PET-MAD-S 1.6 (machine-learned potential) predicts that YWN3 (001) in C2/c, #15 (film 11.6 angstroms in thickness) has a surface energy γ of 1.78 J/m².
PET-OMat-S (machine-learned potential) predicts that the (001) surface of MnCo2 in Cmcm (3.9 Å film) has a surface energy γ of 2.43 J/m².
LDA predicts that a Si_Sn center in NpIrSn in P-62m, #189 (1 of 9 replaced) (remark: doubtful: it includes the strain energy of another functional's geometry) has a substitutional energy of -0.51 eV.
r2SCAN gives Fe4SiGe3 in Im-3m, #229 an electronic DOS in a window of about ±0.4 eV centered on the Fermi energy of 0.410 states/eV per atom, a Voigt–Reuss–Hill shear modulus of 66.25 GPa, a Young's modulus E in the Hill approximation of 181.0 GPa, a ΔH_mix relative to FeSi (Pm-3m) and FeGe (Pm-3m) of 31.38 meV atom⁻¹, a Poisson's ratio (Voigt–Reuss–Hill average) of 0.366 and a longitudinal wave velocity of the polycrystalline aggregate of 6.024 km/s.
HSE06 predicts that MoNiCu (11-20) in P-6m2, #187 (film 6.1 angstroms in thickness) has an electronic DOS in a window of about ±0.2 eV centered on the Fermi energy of 0.753 states/eV per atom.
HSEsol+SOC gives Sc2HfCu (110) in P4/mmm, #123 (film 8.9 angstroms in thickness) a work function φ of 3.20 eV.
HSE06 gives TiV3C2P2 (11-20) in P3m1, #156 (film 7.6 angstroms in thickness) a calculated energy band gap of 0.00 eV.
BEEF-vdW gives Mo6Ag in Fmmm, #69 an electronic DOS in a window of about ±0.2 eV centered on the Fermi energy of 0.638 states/eV per atom.
HSE06 predicts that an As_Te center (site 6 of 6) in Cd3HgZn2Te6 in P3m1, #156 (4.17% As doping) (remark: doubtful) has a total spin moment per cell of 0.000 Bohr magnetons and a maximum site-projected spin moment of 0.000 Bohr magnetons.
LDA predicts that a freestanding sheet of Y2O2BrI in P4mm, #99 (1-layer) has a direction-averaged hole mass mh (harmonic mean) of 0.464 m_e.
r2SCAN+D3(BJ) gives HfZr3NbS10 in P3m1, #156 an electronic DOS in a window of about ±0.4 eV centered on the Fermi energy of 0.202 states/eV per atom.
HSE06 gives a (100) film of Pb4CdTe5 (about 8 Å thick ({322} on the underlying cubic axes)) an ionization potential of 4.83 eV.
vdW-DF-cx gives a vanadium dopant on a Zr site in ZrTeSe4 in P2/m, #10 (1 of 4 replaced) a total spin moment per cell of 1 Bohr magnetons and a maximum site-projected spin moment of 1.294 Bohr magnetons.
LDA predicts that Tl5F3Br2 (010) in C2/m, #12 (film 8.6 angstroms in thickness) (remark: doubtful: it includes the strain energy of another functional's geometry) has a surface energy γ of 0.18 J/m².
OFR2 predicts that TaMnIrRh in I-4m2 has an electronic DOS in a window of about ±0.4 eV centered on the Fermi energy of 0.785 states/eV per atom and a maximum site-projected spin moment of 3.001 Bohr magnetons.
PET-OMAD-S (machine-learned potential) predicts that an Al_Si center (next to 3 Co and 6 Zr) in ZrCoSi in P21/m, #11 (1 of 12 replaced) has a substitutional energy of 1.65 eV.
HSE06 predicts that Ru2GeSn (110) in P4/mmm, #123 (film 8.7 angstroms in thickness) has a work function φ of 4.70 eV.
HISS gives the (100) surface of Rb2CuAuCl2Br4 in I4/mmm (14.8 Å film) a calculated energy band gap of 1.43 eV.
r2SCAN+SOC gives Ba4SnP (101) in P4/mmm, #123 (film 9.1 angstroms in thickness) (remark: doubtful: it includes the strain energy of another functional's geometry) a surface energy γ of 0.35 J/m².
HSE06 predicts that SrSn2Se3 (110) in Pmc21, #26 (film 11.3 angstroms in thickness) has an electron affinity (EA) of 3.13 eV.
r2SCAN predicts that Cr3N (11-20) in P6322, #182 (film 6.9 angstroms in thickness) has a surface energy γ of 2.98 J/m².
HSE03 predicts that a Mg_Pd^0 center in MgZrPdCu in F-43m, #216 (supercell of 32 atoms) has an electronic DOS in a window of about ±0.4 eV centered on the Fermi energy of 0.564 states/eV per atom.
HSE06 gives the (001) surface of NiCuAl in Cmcm (7.6 Å film) a calculated energy band gap of 0.00 eV.
PBEsol gives a Pd_Cu^0 center in Pd5Au2Cu in Pbam, #55 (32 atoms per supercell, pure elements as reference) a ΔEf of 0.21 eV.